## Ge2SiN4 (Fd-3m), +1% biaxial strain in the (111) plane
PBEsol results
remark: without LO-TO splitting
highest optical phonon frequency at Γ: 835 cm-1

## nickel metasilicate (R-3), uniaxial ε_[0001] = -2.25%, ε⊥ = 0
rigid-ion Morse (force field) results
remark: without LO-TO splitting
highest optical phonon frequency at Γ: 952 cm-1

## CoNi2Ga (P4/mmm)
r2SCAN results
remark: without LO-TO splitting
highest optical phonon frequency at Γ: 281 cm-1

## LuPt3B (P4mm)
PBEsol results
remark: without LO-TO splitting
highest optical phonon frequency at Γ: 647 cm-1